First-principles data

[r²SCAN+rVV10] Tl₂SrSb₄Si₄O₂₀ (space group P3̄1m, No. 162): bulk modulus = 53 GPa
[perturbation theory (r²SCAN)] CuAu₃Ga₂Al₂Te₈ (space group P2, No. 3): electronic permittivity, as AMSET was given it = 9.5
[r2SCAN] Hg₂Mo₂As₃PSe₄ (space group Pm, No. 6): electronic permittivity by r2SCAN = 14.26
[r2SCAN] Pt₆AsTe₃ (space group R3m, No. 160): net moment = 0.00 μB per atom
[r²SCAN+rVV10] TlSn₂Br₅ (3 0 1) surface (space group I4/mcm, No. 140): surface energy = 0.27 J/m²
[r²SCAN+rVV10] InSbTe₃ (space group R3m, No. 160) (remark: without spin-orbit coupling): computed band gap = 0.11 eV
[r²SCAN, averaged at 300 K, over all directions] Ra₂PbTiO₆ (space group Fm3̄m, No. 225): mean hole mass = 2.08 mₑ
[DD-r²SCANH with spin-orbit coupling] PbSi₂O₆ (space group C2/c, No. 15): computed band gap = 4.62 eV
[HSE06] BaZn(BO₃)F (space group P6̄, No. 174) (remark: with a line 70% as strong at 389 cm⁻¹): strongest Raman line above 50 cm⁻¹ in HSE06 = 204 cm⁻¹
[Boltzmann equation in PET-MAD, on a structure that the potential relaxed and DFT didn't] β-HfB₂O₅, temperature: 300: mean lattice thermal conductivity at 300 K by the Boltzmann equation in a learned potential = 10.70 W/(m K), mean lattice thermal conductivity with one isotope of each element at 300 K by the Boltzmann equation in a learned potential = 10.81 W/(m K), mean width of the phonons, as a share of their frequency, at 300 K by the Boltzmann equation in a learned potential = 0.91 %, share of the lattice thermal conductivity that is tunnelling between modes at 300 K by the Boltzmann equation in a learned potential = 4.32 %, share of the heat-carrying phonons' scattering that is by four-phonon collisions at 300 K by the Boltzmann equation in a learned potential = 1.8 %, free path beyond which half of the heat is carried at 300 K by the Boltzmann equation in a learned potential = 76.2 nm
[r2SCAN] OsAs₃ (space group Im3̄, No. 204): volume = 19.5 Å³ per atom
[r2SCAN] Zr₂MoCo₂ (space group Immm, No. 71): net moment = 0.00 μB per atom
[r2SCAN] AlTa₂O₆ (space group P4₂/mnm, No. 136): largest atomic moment = 0.18 μB, magnetisation = 0.00 T, lead of parallel spins over the best other order = -11 meV per magnetic atom
[r2SCAN] Cd₃(AsO₄)₂ (space group P2₁/c, No. 14), temperature: 300: share of the heat-carrying phonons' scattering that is by four-phonon collisions at 300 K by the Boltzmann equation in r2SCAN = 18.9 %, free path beyond which half of the heat is carried at 300 K by the Boltzmann equation in r2SCAN = 11.1 nm
[isotropic Eliashberg theory in r²SCAN] Sc₂ZrC₄ (space group P4/mmm, No. 123), spin-orbit: if heavy: superconducting temperature by isotropic Eliashberg theory in r2SCAN, with any correction for spin-orbit coupling = 0.8 K
[r²SCAN+U] Ca2CuWO6 (space group P-1): energy of formation = -2.51 eV per atom